Crystal & Case & Theory & Remark & Greatest force pulling the Cu back [eV/Å] & Rise of the Cu at the greatest force [Å] & Angle of its flight from the normal (as the Cu comes clear) [degrees] & Kinetic energy of its lateral motion (as the Cu comes clear) [eV] & Kinetic energy of the slab (as the Cu comes clear) [eV] & Largest displacement in the slab (as the Cu comes clear) [Å] \\
\hline
F/Cu(111) at a coverage of 9.1 atoms/nm² & recoil ejection of Cu from the surface, outward normal kick of 5.908 eV, Cu site with 9 Cu-Cu and 2 Cu-F bonds to the surface, 1.33 Å down from the uppermost atom, 0.66 nm² surface cell at 0 K, one trajectory & r2SCAN molecular dynamics & may be off, as the trajectory didn't conserve energy well & 2.00 & 0.75 & 12 & 0.03 & 0.56 & 0.46 \\